Computed values

## monoclinic HfO2 [P21/c], Ti on Hf's site next to Zr on Hf's site, charge -2, spin 1, about C1 symmetry, nucleus: Ti with 7 O at 2.14 to 2.34 Å, part of the defect and with the most spin
PBEsol on HSE06 geometries results
net spin on the atom (in its Voronoi cell): 1.370 electrons

## (Ca, Hf) co-substituted perovskite SrTiO3 (6 Ca on Sr sites and 6 Hf on Ti sites per 8 formula units), one quasirandom arrangement, vanishing stress tensor, sp. gr. P1
r2SCAN+rVV10 results
remark: not checked against measurements
share of O in the valence band edge: 0.94
share of Hf in the valence band edge: 0.05
share of Ti in the conduction band edge: 0.78
share of Hf in the conduction band edge: 0.10
share of O in the conduction band edge: 0.10

## 4H-SiC [P63mc], P on C's site next to vanadium (V, which isn't a vacancy) on Si's site, 4H polytype, charge 0, C3v symmetry, atom: the defect's P, with 3 Si and 1 V as neighbours
RPBE at r2SCAN's lattice results
single-atom (Einstein) wavenumber (stiffest axis, with all other atoms held): 447 cm-1

## alpha-germanium, fluorine in an interstitial position complexed with oxygen in an interstitial position (F(i)–O(i)), at the measured lattice, charge +1, Cs symmetry, local vibrational mode: the 4th highest of 4
r²SCAN results
harmonic wavenumber: 315 cm-1

## SiHCl3 on Si-terminated CoSi2(111) with 1.3 iPr-amd nm⁻² preadsorbed, 1.49 nm² cell, iPr-amd: N,N'-diisopropylacetamidinate
rev-vdW-DF2 results
remark: this method missed its lab check on clean surfaces; the clean surface's cell may differ in width
change in adsorption energy from the clean surface (positive if weaker): -0.03 eV

## extra hydrogen atom in an interstitial position near the boundary between HfO2 (amorphous) and WS2 (monolayer), 0.4 Å into the monolayer WS2 from interface 1, bonded to 1 O at charge +1, bonded to 1 Hf at charge -1, Fermi level at the VBM of monolayer WS2, against H2 molecules
r2SCAN+rVV10 results
remark: one site in one model; not checked against measurements
formation energy (charge +1): -1.70 eV
formation energy (charge 0): 1.83 eV

## gaseous Mo(vtms)(CO)4⁻, anion of: tetracarbonyl(vinyltrimethylsilane)molybdenum
ωB97M-V//ωB97X-D3(BJ) results
ground-state spin multiplicity: 2

## InGaZnO4 (amorphous, low density, 5.53 g/cm³), Ga atom (neighbours O at 1.83 and 1.86 Å; H at 1.73 Å; nearest metal Zn at 3.00 Å; 1.73 Å from the defect) with the most spin in its sphere at an O vacancy holding one H (charge 0; as H on metal; the missing O was bonded to 1 Ga and 2 Zn; nearest metals Zn at 1.6 Å, Zn at 1.8 Å, Ga at 2.2 Å, Zn at 3.3 Å and Ga at 3.3 Å)
r²SCAN results
remark: not checked against measurements; a learned potential made the glass; this method's Ga and In couplings were 30 to 70% too small in two measured radicals; the isotropic part lacks core polarization; this form is never the stable one in HSE06
isotropic ⁶⁹Ga hyperfine coupling: 3229 MHz
principal ⁶⁹Ga hyperfine value (smallest in size): 3147 MHz
principal ⁶⁹Ga hyperfine value (middle in size): 3152 MHz
principal ⁶⁹Ga hyperfine value (largest in size): 3389 MHz